Calculated properties

Q: What does SCAN give for a two-dimensional (2D) nanosheet of PtS$_{2}$ (space group R$\bar{3}$m, No. 166) (3 layers thick)?
A: The CBM depth below vacuum is 4.7 eV.

Q: What does HSE give for a (010)-oriented surface of SnGe$_{5}$ (space group P2$_{1}$/m, No. 11) (H-passivated thin film, t = 6.2 Å)?
A: The CBM depth below vacuum is 3.1 eV.

Task: estimate the r2SCAN+rVV10 result for a (11$\bar{2}$0)-oriented surface of ScYCSe (space group R3m, No. 160) (5.4-Å-thick slab).
Answer: CBM depth below vacuum 2.8 eV

Task: estimate the HSE12s result for a two-dimensional (2D) nanosheet of YFBr$_{2}$.
Answer: CBM depth below vacuum 3.3 eV

Q: What does r²SCAN give for the (110) surface of YSO (space group Cmce) (5.1 Å film)?
A: The CBM depth below vacuum is 2.4 eV.

Q: What does DFT-LDA give for the (010) surface of SrS3 (space group Aea2) (16.1 Å film)?
A: The CBM depth below vacuum is 3.9 eV.

Q: What does r2SCAN+rVV10 give for a (010)-oriented surface of In$_{3}$BiSe$_{6}$ (space group P2$_{1}$/m, No. 11) (6.2-Å-thick slab)?
A: The CBM depth below vacuum is 4.7 eV.

Task: estimate the r²SCAN result for a (010)-oriented surface of Ga$_{3}$In$_{2}$PAs$_{4}$ (space group Imm2, No. 44) (10.2-Å-thick slab).
Answer: CBM depth below vacuum 4.3 eV

Q: What does r2SCAN+D4 give for a sheet of LuSbI6 (space group C2) (1 layer)?
A: The CBM depth below vacuum is 3.5 eV.

Task: estimate the r2SCAN+D3(BJ)-ATM result for a (110)-oriented surface of CaKClBr$_{2}$ (space group Cmcm, No. 63) (12.1-Å-thick slab).
Answer: CBM depth below vacuum 2.0 eV

Task: estimate the HSE result for a (001)-oriented surface of scheelite VHoO$_{4}$ (5.5-Å-thick slab).
Answer: CBM depth below vacuum 3.7 eV

Q: What does GGA-PBEsol give for a (100)-oriented surface of CuCa$_{2}$F$_{8}$ (space group C2/m, No. 12) (4.4-Å-thick slab)?
A: The CBM depth below vacuum is 6.1 eV.

Task: estimate the TASK result for I incorporated on the Br sublattice in a sheet of C$_{3}$NH$_{5}$Br (16.7% I-doped) (remark: doubtful).
Answer: CBM depth below vacuum 2.5 eV

Q: What does optPBE-vdW give for a (110)-oriented surface of ThCs$_{2}$H$_{2}$S$_{4}$ (space group P$\bar{1}$, No. 2) (13.1-Å-thick slab)?
A: The CBM depth below vacuum is 2.3 eV.

Q: What does optB88-vdW give for a neutral Se antisite on the S site (site 3 of 9) in a sheet of Sn$_{4}$HfS$_{9}$Se (cell size N$_{atoms}$ = 30)?
A: The CBM depth below vacuum is 5.8 eV.

Q: What does sX-LDA give for a (010)-oriented surface of Cs$_{2}$NH$_{5}$ (space group Cm, No. 8) (6.6-Å-thick slab)?
A: The CBM depth below vacuum is 0.9 eV.

Q: What does GGA-PBEsol give for a (110)-oriented surface of Sn$_{2}$Pb$_{2}$SSe$_{3}$ (space group P4mm, No. 99) (9.0-Å-thick slab)?
A: The CBM depth below vacuum is 3.8 eV.

Q: What does HSE give for a neutral Mo vacancy in a sheet of MnTeMoO$_{6}$ (cell size N$_{atoms}$ = 36) (remark: doubtful)?
A: The CBM depth below vacuum is 4.9 eV.

Task: estimate the DFT-LDA result for a two-dimensional (2D) nanosheet of ordered GaSe$_{0.5}$S$_{0.5}$ (space group P2/m, No. 10) (layer number N = 1).
Answer: CBM depth below vacuum 4.2 eV

Task: estimate the HSE result for a (010)-oriented surface of Ca$_{6}$SeTe$_{5}$ (space group C2/m, No. 12) (6.6-Å-thick slab).
Answer: CBM depth below vacuum 2.8 eV

Q: What does HSE give for the (11-20) surface of Pb2STe (space group R3m) (10.6 Å film)?
A: The CBM depth below vacuum is 3.2 eV.

Q: What does r2SCAN+D3(BJ) give for the (100) surface of Ga5N2P3 (space group Imm2) (3.6 Å film)?
A: The CBM depth below vacuum is 3.5 eV.

Task: estimate the r2SCAN+rVV10 result for a (110)-oriented surface of CdNaAs (space group F$\bar{4}$3m, No. 216) (4.6-Å-thick slab).
Answer: CBM depth below vacuum 2.7 eV

Task: estimate the GGA-PBEsol result for a (11$\bar{2}$0)-oriented surface of Zn$_{3}$Cd$_{2}$STe$_{4}$ (space group R3m, No. 160) (6.5-Å-thick slab).
Answer: CBM depth below vacuum 3.7 eV